Computed values

HSE06+rVV10 on r2SCAN+rVV10 geometries run on one Re atom on a free-standing octahedral (1T) ZrS2 monolayer missing one S atom from the upper face and a nearest S atom from the lower face, adsorption site, 46-atom periodic sheet finished: E_HOMO vs. vacuum level on the side with the atom = -5.49 eV, energy of the lowest unoccupied state referenced to the atom-side vacuum level = -4.78 eV
HSE06+rVV10 on r2SCAN+rVV10 geometries run on V adatom on freestanding 1H-MoS2 (monolayer) with one Mo atom substituted by Nb, adsorption site, 81-atom periodic sheet finished: E_HOMO vs. vacuum level on the side with the atom = -4.79 eV, energy of the lowest unoccupied state referenced to the atom-side vacuum level = -3.79 eV